{"formula": "WN", "sg": "Pm-3m", "case": "Ar interstitial defect, energetically most favorable site, Ar dislodges N and takes its place, 4 W and 9 N around Ar, host N moved off regular sites", "xc": "DFT (r2SCAN)", "d_min(Ar-W) [Å]": 2.37, "d_min(Ar-N) [Å]": 2.73, "distance from Ar to the nearest ideal N lattice site (vacant) [Å]": 0.24}